* bare ruthenium(0001), reaction HfCl4 → HfCl3* + Cl* at a full inhibitor layer of 1-octanethiol (bound by OctSH → C8H17S* + ½ H2; 5.7 per nm²), less one molecule per cell,, 1.57 nm² surface unit cell: r2SCAN+rVV10 (remark: not checked against measurements; the reference layer relaxed to a lower form; the top may be a constrained point on the way into the layer) transition-state energy (relative to the separated reactants) 0.99 eV, shift of the transition-state energy by the inhibitor (inhibited less uninhibited surface, each at its best site) 3.81 eV
* bare W(110), reaction HfCp(NMe2)3 → Hf(C5H5)(NMe2)2* + NMe2* (HfCp(NMe2)3 = (cyclopentadienyl)tris(dimethylamido)hafnium) at a full inhibitor layer of 1-octanethiol (bound by OctSH → C8H17S* + ½ H2; 6.1 per nm²), 1.48 nm² cell: optB88-vdW//r2SCAN+rVV10 (remark: not checked against measurements; a structure isn't fully relaxed; a surface atom is drawn up, over an unknown barrier; from a constrained structure, not a true saddle) transition-state energy (relative to the separated reactants) 10.39 eV, activation barrier (from the adsorbed state) 11.09 eV, shift of the transition-state energy by the inhibitor (inhibited less uninhibited surface, each at its best site) 12.62 eV
* bare TiN(100), reaction [C8H17O3P]H* + MoCl5 → [C8H17O3P]MoCl4* + HCl at a full inhibitor layer of octylphosphonic acid (bound by OctPO3H2 → PC8H18O3* + ½ H2; 5.0 per nm²), 1.78 nm² cell: rev-vdW-DF2//r2SCAN+rVV10 (remark: not checked against measurements; a higher saddle may lie on the way) transition-state energy (relative to the separated reactants) 0.96 eV
* bare copper(111), reaction Cu-[C4H11Si]* + HfCl4 → Cu-HfCl3* + [C4H11Si]Cl at a full inhibitor layer of butylsilane (bound by SiH3(nBu) → SiC4H11* + ½ H2; 6.1 per nm²), less one molecule per cell,, 1.48 nm² surface unit cell: optB88-vdW//r2SCAN+rVV10 (remark: not checked against measurements; from a constrained structure, not a true saddle) transition-state energy (relative to the separated reactants) 1.96 eV, activation barrier (from the adsorbed state) 2.60 eV
* a-HfO2 slab with 6.7 surface OH per nm², reaction O-H* + SiMe2(nOct)(NMe2) → O-SiMe2(nOct)* + HNMe2 (SiMe2(nOct)(NMe2) = (dimethylamino)dimethyl(octyl)silane), 2.39 nm² surface unit cell: HSE06-D3(BJ)//r2SCAN+rVV10 (remark: r2SCAN+rVV10 missed its lab check on barriers; a lower path may exist; one patch of a glass that a learned potential made) transition-state energy (relative to the separated reactants) -0.42 eV
* a-SiO2 slab with 4.1 surface OH per nm², reaction O-H* + NiCp2 → O-Ni(C5H5)* + CpH (NiCp2 = bis(cyclopentadienyl)nickel), 1.45 nm² surface unit cell: optB88-vdW//r2SCAN+rVV10 (remark: r2SCAN+rVV10 missed its lab check on barriers; one patch of a glass that a learned potential made; the reference surface relaxed to a lower form; the slab has a lower form) transition-state energy (relative to the separated reactants) 0.00 eV